First-principles data

[DFT-HSE06] ZrSiC2 [R3m], (11-20) surface, 4.9 Å film: calculated E_gap = 0.5 eV
[DFT-PBE] trigonal Te [P3121], (0001) surface, 4.0 Å film: surface energy per unit area = 0.4 J m-2
[revPBE] Na3BN2 [P2_1/c], neutral B_i defect, cell size N_atoms = 24: total spin moment per cell = 1 μ_B, largest on-site spin moment = 0.102 μ_B
[MACE-MPA-0 (machine-learned potential)] Cd3InGaSnO8 [Cm]: compression modulus = 126 GPa
[DFT (LDA)] VInC2(11-20) [R3m], d_slab = 10.2 Å (remark: doubtful: it includes the strain energy of another functional's geometry): surface energy per unit area = 1.8 J m-2
[HSEsol] HfSi2C3(110) [Cmc2_1], d_slab = 14.9 Å: E_vac − E_CBM = 3.1 eV
[DFT-PBE] Ni2Ti2SiGe [Pmn2_1]: formation energy = -0.8 eV atom⁻¹
[DFT-PBE] H2InCrO4 [Pm], neutral H_i defect, 32-atom host supercell, chemical potentials taken from the elemental phases: E_f = 1.6 eV
[r2SCAN+D4] AlGaIn2N4 [Pm], neutral H_i defect, 32-atom host supercell, chemical potentials taken from the elemental phases (remark: doubtful: it includes the strain energy of another functional's geometry): E_f = 1.5 eV
[DFT-r2SCAN] GeBrI [P3m1], sheet, 2-layer-thick film (remark: doubtful): valence band maximum below the vacuum level = 5.8 eV
[DFT-PBE] NbLaBa2O6 [C2/m]: calculated E_gap = 3.1 eV
[DFT-r2SCAN] HfNi3 [R-3m], (0001) surface, 12.7 Å film: mean nearest-neighbour distance = 2.527 Å, separation of the film's two opposite outermost atomic planes = 10.62 Å, minimum nearest-neighbour distance = 2.435 Å
[DFT-PBEsol] Al8CdCu3 [Cmmm], neutral Cd_Al defect (next to 5 Al, 2 Cd and 2 Cu), 24-atom host supercell, chemical potentials taken from the elemental phases: E_f = 0.4 eV
[DFT-HSE06] SrAlSnH [P3m1], (11-20) surface, 8.9 Å film: calculated direct band gap = 0.943 eV
[rVV10] SnW3S4Se4 [P-6m2]: cell volume per atom = 21 Å³ per atom
[DFT (LDA)] Sn4Ge10SiC [Pm]: N(E) within ~0.4 eV of EF = 0.165 states/eV per atom
[DFT-r2SCAN] L10 CuAu: N(E) within ~0.2 eV of EF = 0.296 states/eV per atom, Fermi-surface average of vF = 11.90 10⁵ m/s
[DFT-PBE] TlBi [F-43m], (110) surface, 12.4 Å film: mean nearest-neighbour distance = 3.006 Å, separation of the film's two opposite outermost atomic planes = 10.53 Å, minimum nearest-neighbour distance = 2.991 Å
[PET-OMat-S (machine-learned potential)] Fe [Fm-3m], (001) surface, 9.1 Å film: surface energy per unit area = 2.6 J m-2; vs experiment: Fe (bcc, Im-3m): mean surface energy 2.1 J/m²
[DFT-r2SCAN] Al6P2AsSb3 [Pmm2], neutral Al_P defect (site 2 of 2), cell size N_atoms = 24 (remark: doubtful: the moment doesn't fit the electron count, so bands are partly filled on this k-mesh): calculated maximum gap around the Fermi energy = 0.449 eV, calculated occupied-unoccupied gap = 0.000 eV
[rev-vdW-DF2] CdSnSSe [R3m]: cell volume per atom = 29 Å³ per atom
[PBEsol+D3(BJ)] In2TeSe [Pmn2_1]: orientationally averaged effective hole mass (harmonic average) = 0.525 mₑ
[AM05] RuNi(101) [P4/mmm], d_slab = 8.5 Å: N(E) within ~0.2 eV of EF = 1.569 states/eV per atom
[DFT-PBEsol] Al5CuMoW [P4/mmm], Ge_Al defect (next to 6 Al, 2 Cu, 2 Mo and 2 W), dopant: Ge, 5%: N(E) within ~0.4 eV of EF = 0.210 states/eV per atom